First-principles data

We ran ωB97M-V without VV10//ωB97X-D3(BJ) on gaseous YO (name: yttrium monoxide) (remark: not checked against measurements) and found that its electronic contribution to the mean static polarizability is 19.8 Å^3.

We ran r²SCAN with HSE06 band edges on the point defect Na_Al in AlN (remark: a further charge may be stable) and found that its max. stable charge state q is 0.00 e and its lowest stable charge state is -2 e.

We ran HSE06 hybrid DFT on Zn_Si–Sb_Si in Si (charge 0, spin 1/2, about Cs symmetry, nucleus: Si with 1 Zn at 2.32 Å and 3 Si at 2.33 to 2.34 Å, 4.01 Å from the atom with the most spin) (remark: probably depends on the cell's size; rough, as it's sensitive to the k-mesh; the isotropic part lacks core polarization) and found that its smallest-magnitude principal value of the ²⁹Si hyperfine tensor is 8.73 MHz, its intermediate-magnitude principal value of the ²⁹Si hyperfine tensor is 11.6 MHz and its largest-magnitude principal value of the ²⁹Si hyperfine tensor is 12.4 MHz.

We ran r2SCAN meta-GGA on an In atom (bonded to 6 O; 3.61 Å from the defect) at interstitial H (charge -1; as H on metal; nearest metals In at 1.8 Å, In at 1.9 Å, In at 2.6 Å, Zn at 3.2 Å and In at 3.6 Å) in amorphous InGaZnO4 (cooled at 270 K/ps) (remark: such values missed their lab check, which had only other elements; a learned potential made the glass; usually not the lowest form at this charge) and found that its ¹¹⁵In quadrupole coupling C_Q (eQV_zz/h) is -93 MHz and its quadrupolar asymmetry is 0.82.

We ran RPBE ΔSCF on r²SCAN+rVV10 geometries on a C atom (in C3H9Si; bonded to 3 H and Si; one of 3 alike) of reacted SiHMe3 (split into C3H9Si (on O) and H (on Mo)) on Mo(110) with one threefold-site O atom per two top-layer Mo atoms (2×1 periodicity) (adsorption density 0.89 nm⁻²) (remark: not checked against measurements; other products may be lower) and found that its core-level C 1s binding-energy shift (relative to C bonded to 3 H and Si in gaseous SiHMe3, after adding the adsorbate-free surface's work function) is -0.79 eV.

We ran PBEsol on rescaled r²SCAN geometries on a free-standing 0.77 nm thick (100) film of NiSi (space group Pnma) (12 atomic layers, both faces Si-terminated and cut 0.87 Å above the next Ni layer, with 5.4 O atoms/nm² adsorbed in an ordered layer on the top face, 300 K, current along [001]) (remark: not checked against measurements) and found that its ballistic Landauer conductance per unit width at μ − EF = -0.2 eV is 2.90 G₀/nm, its ballistic Landauer conductance per unit width at μ − EF = -0.1 eV is 3.44 G₀/nm, its ballistic Landauer conductance per unit width at μ − EF = +0.1 eV is 3.07 G₀/nm and its ballistic Landauer conductance per unit width at μ − EF = +0.2 eV is 3.17 G₀/nm.

We ran r²SCAN+rVV10 on the etch step (*O)3SiF + Cl(g) → (*O)2SiClF + *O• (Cl• breaking the Si-O back bond, from the Si side) on α-cristobalite SiO2(101) with 4.9 F per nm² (1.63 nm² cell) and found that its Si-Cl distance at the transition state (a bond that the reaction forms) is 2.08 Å and its silicon–oxygen separation in the transition state for the bond that breaks is 2.10 Å.

We ran r2SCAN meta-GGA on O trapped at a vacancy of Hf in HfN (space group Fm-3m) (O next to 3 Hf and 4 N) (remark: rough, from a coarse k-mesh) and found that its relaxation volume ΔV_rel is 6.4 Å^3.